PbCdSn2Se4 in P-1, neutral Pb-on-Se antisite (next to 2 Cd, 1 Pb and 3 Sn), 32-atom cell, from the pure elements / r2SCAN+rVV10+SOC (remark: doubtful: it includes the strain energy of another functional's geometry) / energy of formation 2.1 eV
AgKPRb in P21/m, neutral K on the Rb site, 32-atom simulation cell, with respect to the elemental phases / MACE-MPA-0+D3(BJ) (machine-learned potential) / energy of formation -0.1 eV